Calculated properties

At the r2SCAN meta-GGA level, a (11-20)-oriented BaTa2O6 surface (P-31m, #162) (d_slab = 10.7 Å) shows an E_vac − E_CBM of 2.9 eV. At the GGA-PBEsol level, RbNbI4Cl2 (P-1) shows a hole conductivity effective mass (directional harmonic mean) of 0.457 mₑ, a Hill-averaged shear modulus GH of 5.21 GPa, a VRH-averaged elastic modulus E of 13.36 GPa, a maximum zone-centre phonon frequency ω_max of the modelled cell of 325.9 cm⁻¹, a νH of 0.283 and a longitudinal sound speed in the polycrystalline material of 1.955 km s⁻¹. At the HSE06 hybrid DFT level, a neutral Se antisite on the Ge site (site 5 of 7) in Ge7S3Se2Te2 (Cm, #8) (simulation box of 42 atoms) shows a calculated widest gap in the density of states around EF of 0.429 eV and a calculated E_gap (HOMO-LUMO) of 0.000 eV. At the r²SCAN+rVV10 level, the (110) surface of MnAu2Zn (Fm-3m) (8.9 Å film) (remark: doubtful) shows a spin polarisation near the Fermi level of -6.73 %. At the GGA-PBEsol level, Re incorporated on the Nb sublattice in zeta-Nb2O5 (1/8 substitution) (remark: doubtful: two programs disagree under PBEsol) shows a largest single-site spin moment (m_max) of 0.577 μ_B. At the GGA-PBEsol level, Fe3Pd4Ni (I4/mmm, #139) shows a DOS near EF (about ±0.4 eV) of 0.855 states/eV per atom, a spin polarisation near the Fermi level of -58.22 % and a largest single-site spin moment (m_max) of 3.168 μ_B. According to SOGGA, an ultrathin sheet of MnTa2S6 (C2/m, #12) (1 layer thick) has a work function Φ of 5.4 eV. According to PBEsol+D3(BJ), an ultrathin sheet of PbCdBr2I2 (C2/m, #12) (number of layers: 3) has an ionization potential (IP) of 6.3 eV. At the GGA-PBEsol level, a neutral Cl vacancy (6-fold site) in Rb2NaIrCl6 (I4/m) (30-atom cell, from the pure elements) shows an E_f of 2.9 eV. According to HSE06 hybrid DFT, As incorporated on the Te sublattice (next to 4 Pb and 2 Sn) in PbSnSTe (P-1, #2) (1/8 substitution) (remark: doubtful: it includes the strain energy of another functional's geometry) has a substitutional energy of 0.9 eV. According to HSE06 hybrid DFT, the (010) surface of HfO2 (C2/m) (11.8 Å film) has a calculated energy band gap of 5.4 eV. In experiments on bulk HfO2 (phase not stated), the band gap is 5.8 eV (approximate). At the N12 level, a neutral Fe vacancy (next to 8 Fe, 2 Ge and 2 Si) in Fe6GeSi (P4/mmm) (32-atom cell, from the pure elements) (remark: doubtful: it includes the strain energy of another functional's geometry) shows an E_f of 1.8 eV. At the r²SCAN+rVV10 level, Hf2IrAl3 (P63/mmc, #194) shows a DOS near EF (about ±0.4 eV) of 0.746 states/eV per atom. According to BLYP, SnGe6Se3S2Te2 (Imm2, #44) (remark: doubtful: it includes the strain energy of another functional's geometry) has an excess enthalpy over a mechanical mixture of Imm2 SnGe6Se5Te2 and Imm2 SnGe6S5Te2 of 1.599 meV atom⁻¹. According to vdW-DF2, Hf2V3Pt (R-3m) has a DOS near EF (about ±0.4 eV) of 0.944 states/eV per atom. At the HSE06 hybrid DFT level, a (010)-oriented Mn2Co3Si surface (Cmmm, #65) (d_slab = 6.0 Å) shows a DOS near EF (about ±0.2 eV) of 0.258 states/eV per atom, a spin polarisation near the Fermi level of 16.01 % and a largest single-site spin moment (m_max) of 3.913 μ_B. At the r2SCAN meta-GGA level, Rh incorporated on the W sublattice in scheelite CaWO4 (25% Rh doping) shows a calculated widest gap in the density of states around EF of 1.202 eV and a calculated E_gap (HOMO-LUMO) of 0.443 eV. At the r2SCAN meta-GGA level, Co incorporated on the Cu sublattice in stannite Cu2CdSiTe4 (1/8 substitution) shows a lattice parameter a of 6.158 Å, a length of lattice vector c of 11.83 Å, a ⟨dNN⟩ (dopant site, 4-fold coordination) of 2.556 Å and a change in cell volume per atom of 0.144 %. According to GGA-PBEsol, Nb incorporated on the Ti sublattice (site 3 of 3) in TiWCN (P3, #143) (1/9 substitution) has a DOS near EF (about ±0.4 eV) of 0.329 states/eV per atom. At the HSE06 hybrid DFT level, the (010) surface of In5P2As2Sb (Cm) (6.5 Å film) shows a mean distance to the closest neighbouring atom of 2.589 Å, a height difference between the highest and lowest nuclei in the film of 5.165 Å and a shortest interatomic distance d_min of 2.514 Å. According to r2SCAN meta-GGA, As incorporated on the Sb sublattice in Cu5Sb (C2/m, #12) (1/6 substitution) has a substitutional energy of -0.2 eV. According to r2SCAN meta-GGA, Fe12Ga3Ge (Imm2, #44) (remark: doubtful: it includes the strain energy of another functional's geometry) has a formation energy per atom of -0.1 eV atom⁻¹. At the GGA-PBEsol level, V8Ir (I4/mmm, #139) shows a formation energy per atom of -0.2 eV atom⁻¹. At the GGA-PBEsol level, a (100)-oriented PdAl3 surface (Pnma, #62) (d_slab = 16.8 Å) shows a surface energy of 1.6 J/m^2. At the r²SCAN+SOC level, HfPdCuGa (F-43m, #216) shows a formation energy per atom of -0.5 eV atom⁻¹. According to HISS, In5AlP3Sb3 (Cm, #8) has a calculated widest gap in the density of states around EF of 0.933 eV and a calculated E_gap (HOMO-LUMO) of 0.933 eV. According to PET-OMAD-S (machine-learned potential), Ta substituting for Zr (8-fold site) in Zr5GaSn3 (P63/mcm) (1 in 20) has a substitutional energy of 1.0 eV. According to PBE0-1/3, CuSbS3 (C2/m, #12) has a calculated energy band gap of 2.7 eV. At the MACE-MPA-0 (machine-learned potential) level, Bi5Sb7 (Cm, #8) shows a lowest zone-center optical phonon frequency (negative if imaginary) of 43.30 cm⁻¹. At the MACE-MPA-0 (machine-learned potential) level, Ca3Mg2Ga4 (C2/m, #12) shows an atomic volume of 25 Å3/atom. At the SevenNet-0 (machine-learned potential) level, TaNb2O6 (P42/mnm, #136) shows a lowest zone-center optical phonon frequency (negative if imaginary) of 23.43 cm⁻¹. At the HSE06+D3 level, ordered Al0.625In0.375Se (Cm, #8) shows an excess enthalpy over a mechanical mixture of P63/mmc InSe and P63/mmc AlSe of -2.632 meV atom⁻¹.